Within HSE06, a defect pair of a substitutional cadmium impurity at the gallium site and a substitutional fluorine impurity at the nitrogen site in GaN (gallium nitride) (charge 0, spin 1/2, about C1 symmetry, nucleus: Ga with 3 N at 1.94 to 1.96 Å, with the most spin) (remark: this charge is never the stable one; the isotropic part lacks core polarization) is found to have a smallest-magnitude principal value of the ⁶⁹Ga hyperfine tensor of 1544 MHz, a ⁶⁹Ga A-tensor eigenvalue of intermediate magnitude of 1546 MHz and a ⁶⁹Ga principal hyperfine coupling constant (largest in magnitude) of 1770 MHz.

Within HSE06, As on Ga's site next to O on As's site in zinc-blende GaAs (space group F-43m) (charge 0, spin 1/2, about C3v symmetry, nucleus: Ga with 4 As at 2.45 to 2.46 Å, 11.96 Å from the atom with the most spin, mean of 3 alike) (remark: this charge is never the stable one; the cell is far too small for this state; rough, as it's sensitive to the k-mesh; the isotropic part lacks core polarization) is found to have a smallest-magnitude principal value of the ⁶⁹Ga hyperfine tensor of 56.2 MHz, a ⁶⁹Ga A-tensor eigenvalue of intermediate magnitude of 56.5 MHz and a ⁶⁹Ga principal hyperfine coupling constant (largest in magnitude) of 58.0 MHz.

Within HSE06, a defect pair of a substitutional zinc impurity at the gallium site and lithium at an interstitial site in β-gallium oxide (charge +1, spin 1/2, on the Ga site with 4 O at a mean 1.84 Å, about C1 symmetry, nucleus: Ga with 4 O at 1.82 to 1.89 Å, 3.24 Å from the atom with the most spin) (remark: the isotropic part lacks core polarization) is found to have a smallest-magnitude principal value of the ⁶⁹Ga hyperfine tensor of -34.3 MHz, a ⁶⁹Ga A-tensor eigenvalue of intermediate magnitude of -35.3 MHz and a ⁶⁹Ga principal hyperfine coupling constant (largest in magnitude) of -36.3 MHz.